Simulation summary

r²SCAN predicts that rhombohedral GaZr2(PO4)3 (R-3c) has a ΔE(VB1–VB2) of 0.00 eV.

r²SCAN+rVV10 gives orthorhombic KHg(CN)2I (Cmcm) a ΔE(VB1–VB2) of 0.22 eV.